When Sr₄Pd₈Bi₃Sb (strontium palladium bismuth antimonide) (Fmm2) is calculated with vdW-DF-C09, the DOS near EF (about ±0.4 eV) is 0.466 states/eV per atom.